{"compound": "adsorbed B2H6 on bare Ir(111)", "system": "coverage 0.98 per nm², reacted: split into B2H3 (on Ir) and 3 × H (on Ir), 4 B-H bonds opened", "method": "r2SCAN+rVV10", "remark": "this method missed its lab check", "reactive adsorption energy from the gas (negative if exothermic) [eV]": -3.26}
{"compound": "ordered Ga0.125Al0.875N", "space_group": "Cm, monoclinic", "system": "Mo(i) center, chemically ordered alloy, elemental reservoirs (Δμi = 0 for all species)", "method": "rev-vdW-DF2 with HSE06 band edges", "remark": "a lower state may be missing; not checked against measurements", "formation energy with Fermi level in mid gap [eV]": 8.93, "most stable charge with Fermi level in mid gap [e]": 1}
{"compound": "Cu2O(100) with 5.6 bridging OH per nm² (a model of copper's native oxide)", "system": "reaction Ru(cymene)(chd) → C16H21Ru* + H* (by C-H scission; Ru(cymene)(chd) = (1,3-cyclohexadiene)(p-cymene)ruthenium), 1.43 nm² cell, gas at 10 Pa", "method": "transition-state theory on HSE06-D3(BJ)//r2SCAN+rVV10", "remark": "r2SCAN+rVV10 missed its lab check on sticking probabilities; a lower path may exist; crowded by its periodic images; with estimated vibrations", "log10 of the rate constant of the reaction from the adsorbed state in s⁻¹ (250 °C)": -4.7}
{"compound": "NiTe", "space_group": "R-3m", "system": "r2SCAN structure", "method": "HSE06", "remark": "without dispersion, so weakly bound layers or chains may lie too far apart", "product ρλ of resistivity and mean free path (constant mean free path, along a) [×10⁻¹⁶ Ω m²]": 10.2, "product ρλ of resistivity and mean free path (constant mean free path, along c) [×10⁻¹⁶ Ω m²]": 15.8, "product ρλ of resistivity and mean free path (constant mean free path, from the conductivity's mean over directions) [×10⁻¹⁶ Ω m²]": 11.5}